First-principles data

Crystal  expt.  Method  Remark  E_f [eV atom⁻¹]
L12 Ni3Ge  formation enthalpy -117 kJ/mol, or -0.303 eV/atom  SCAN+rVV10  doubtful: it includes the strain energy of another functional's geometry  -0.31